Computed values

hexagonal Sc3Hf3MnTe2 (scandium hafnium manganese telluride) (space group P-62m) by rVV10 → electronic density of states near the Fermi level (within about 0.4 eV) 0.996 states/eV per atom, spin polarization around the Fermi energy -0.11 %, maximum local spin moment 1.015 μB, μ_orb of the most magnetic element -0.023 μB
triclinic intermetallic Ti2Ru5Al3 (space group P-1) by HSE06 → electronic density of states near the Fermi level (within about 0.4 eV) 0.376 states/eV per atom
orthorhombic intermetallic Ni3CuAl4 (space group Pmmm), Al-site Zn (next to 8 Ni), 1-in-16 replacement by HSE06 → electronic density of states near the Fermi level (within about 0.4 eV) 0.250 states/eV per atom
YNb2Fe2 (space group I4/mmm), neutral Nb-on-Fe antisite, 25-atom cell by PBEsol → electronic density of states near the Fermi level (within about 0.4 eV) 0.832 states/eV per atom
tetragonal intermetallic MgLa12In3 (space group P4/mmm) by r2SCAN → electronic density of states near the Fermi level (within about 0.4 eV) 1.234 states/eV per atom
monoclinic Pd2SnTe3Se3 (space group Cm) by PBEsol → electronic density of states near the Fermi level (within about 0.4 eV) 0.469 states/eV per atom
monoclinic Ti7C2N5 (space group C2/m) by MS2 → electronic density of states near the Fermi level (within about 0.4 eV) 0.364 states/eV per atom
tetragonal BaCoSi (barium cobalt silicide) (space group P4/nmm), neutral missing Si atom, supercell of 24 atoms by r2SCAN → electronic density of states near the Fermi level (within about 0.4 eV) 0.658 states/eV per atom, spin polarization around the Fermi energy -3.75 %, maximum local spin moment 1.325 μB
cubic intermetallic Ti5Rh3 (space group Im-3m), Rh-site Cu, 1-in-12 replacement by PBEsol → electronic density of states near the Fermi level (within about 0.4 eV) 1.062 states/eV per atom
Si8C7Ge (space group Pmm2), neutral Si vacancy (site 3 of 6), 64-atom cell by HSE06 → electronic density of states near the Fermi level (within about 0.4 eV) 0.122 states/eV per atom
cubic intermetallic CaMg2La (space group Fm-3m), neutral missing Ca atom, supercell of 32 atoms by r2SCAN+SOC → electronic density of states near the Fermi level (within about 0.4 eV) 0.847 states/eV per atom
Ba4BiSe2 (space group I41/amd), Zr substituting for Ba, 1 in 16 by HSE06 → electronic density of states near the Fermi level (within about 0.4 eV) 0.549 states/eV per atom
Sr2MgIn7 (space group P-4m2) by r2SCAN → electronic density of states near the Fermi level (within about 0.4 eV) 0.274 states/eV per atom
tetragonal Ca2Ir2GeSi (space group P4mm), neutral missing Ge atom, supercell of 24 atoms by r2SCAN → electronic density of states near the Fermi level (within about 0.4 eV) 0.468 states/eV per atom
cubic intermetallic VAl12 (space group Im-3) by HSE06 → electronic density of states near the Fermi level (within about 0.4 eV) 0.415 states/eV per atom
monoclinic Pt3Si by PBEsol → electronic density of states near the Fermi level (within about 0.4 eV) 0.335 states/eV per atom
monoclinic intermetallic Mg3Zn8Al (space group Cm), neutral Al antisite on the Zn site (site 2 of 4), supercell of 36 atoms by r2SCAN → electronic density of states near the Fermi level (within about 0.4 eV) 0.272 states/eV per atom
NbCo3Al2 (space group P4/mmm), Cd substituting for Al, 1 in 8 by OFR2 → electronic density of states near the Fermi level (within about 0.4 eV) 0.678 states/eV per atom
tetragonal intermetallic Be12Au (space group I4/mmm), neutral N interstitial, supercell of 52 atoms by r2SCAN → electronic density of states near the Fermi level (within about 0.4 eV) 0.189 states/eV per atom
ZrV6Fe2 (space group C2/m) by HSE06 → electronic density of states near the Fermi level (within about 0.4 eV) 0.608 states/eV per atom
rhombohedral intermetallic SrCu3 (space group R-3m) by PBEsol → electronic density of states near the Fermi level (within about 0.4 eV) 0.400 states/eV per atom
hexagonal intermetallic Ni3Sn (space group P6_3/mmc) by vdW-DF3-opt2 → electronic density of states near the Fermi level (within about 0.4 eV) 0.810 states/eV per atom
cubic intermetallic Ag7Cu (space group Fm-3m), neutral N interstitial, supercell of 32 atoms by HISS → electronic density of states near the Fermi level (within about 0.4 eV) 0.251 states/eV per atom
tetragonal Hf5Te4 (hafnium telluride) (space group I4/m) by MVS → electronic density of states near the Fermi level (within about 0.4 eV) 0.548 states/eV per atom